DFT results

Task: estimate the DFT-r2SCAN result for the (11-20) surface of K2PtC2 [P-3m1] (10.2 Å film).
Answer: E_surf 0.4 J m⁻²

Q: What does DFT-PBEsol give for YSm [P-6m2, hexagonal] (remark: doubtful)?
A: The DOS near E_F (about ±0.4 eV) is 3.776 states/eV per atom.

Q: What does DFT-r2SCAN give for NbW2GeSi5 [Cm]?
A: The unit-cell parameter a is 8.605 Å, the lattice parameter b is 3.243 Å and the lattice parameter c is 9.786 Å.

As measured, Mg2Ge (Fm-3m) has a = 6.38 Å (300 K) and a density of 3.08 g/cm³ (antifluorite).
Q: What does DFT-PBEsol give for cubic magnesium germanide?
A: The unit-cell parameter a is 6.368 Å, the calculated density is 3.118 g/cc, the mean nearest-neighbour (NN) spacing is 2.758 Å and the separation of the closest pair of atoms is 2.758 Å.